Calculated properties

We ran harmonic transition-state theory on optB88-vdW//rev-vdW-DF2 on the elementary step cyclo[CCH2CH2CHCCH2CHCH]* + O* -> cyclo[CCH2CHCHCCH2CHCH]* + OH* on the Rh(100) surface (remark: the same calculation in rev-vdW-DF2 missed its lab check on barriers) and found that its common logarithm of the rate constant of the forward reaction in s⁻¹ per site, at 200 °C and unit coverages is 1.7, its common logarithm of the rate constant of the forward reaction in s⁻¹ per site, at 300 °C and unit coverages is 3.6, its common logarithm of the rate constant of the forward reaction in s⁻¹ per site, at 400 °C and unit coverages is 4.9 and its log10(k_rev/s⁻¹) at 300 °C, per site at unit coverages is 1.8.

When the elementary step Ir(cod)(ads) + O(ads) → Ir(cyclo[CCH2CH2CHCHCH2CH2CH])(ads) + OH(ads) on Ir(100) (cod: 1,5-cyclooctadiene) is calculated with harmonic transition-state theory on rev-vdW-DF2 (remark: this method missed its lab check on barriers), the common logarithm of the rate constant of the forward reaction in s⁻¹ per site, at 200 °C and unit coverages is 6.0, the common logarithm of the rate constant of the forward reaction in s⁻¹ per site, at 300 °C and unit coverages is 7.1, the common logarithm of the rate constant of the forward reaction in s⁻¹ per site, at 400 °C and unit coverages is 7.9 and the log10(k_rev/s⁻¹) at 300 °C, per site at unit coverages is 5.1.

When the reaction HCOOH* → HCOO* + H* on Ru(0001) precovered with 1.3 DMBD per nm² (1.59 nm² cell, dmbd: 2,3-dimethylbutadiene) is calculated with harmonic transition-state theory on rev-vdW-DF2 (remark: this method missed its lab check on clean surfaces' barriers), the log10 of the forward rate coefficient in s⁻¹ at 200 °C is 12.5, the log10 of the forward rate coefficient in s⁻¹ at 300 °C is 12.6, the log10 of the forward rate coefficient in s⁻¹ at 400 °C is 12.7 and the log10(k_rev/s⁻¹) at 300 °C, per site at unit coverages is 2.5.

When the reaction MoOF4* → MoF4* + O* on Mo(110) precovered with 7.1 CH3 per nm² (1.12 nm² cell) is calculated with harmonic transition-state theory on RPBE//rev-vdW-DF2 (remark: the layer rearranges into a higher form than its reference, and a lower one may exist; may be too fast, as any rise to the separated fragments isn't counted; the reactant is unbound in this method, so this means little), the log10 of the forward rate coefficient in s⁻¹ at 200 °C is 8.7, the log10 of the forward rate coefficient in s⁻¹ at 300 °C is 9.4 and the log10 of the forward rate coefficient in s⁻¹ at 400 °C is 9.8.